Calculated properties

According to r2SCAN, the (111) surface of YOsIr (Amm2) has a surface formation energy of 2.16 J/m2.

At the r²SCAN+rVV10 level, the (3-14) surface plane of LiZn<sub>3</sub>InS<sub>5</sub> (#1) shows a surface formation energy of 0.69 J/m2.

At the r2SCAN level, the (001) surface of CsPt2Si2 (I4/mmm) shows an E<sub>vac</sub> − E<sub>F</sub> of 0.84 eV.

According to r2SCAN, the (42-1) surface of MgMo9Zn7Al18Ge (P1) has a surface formation energy of 1.74 J/m2.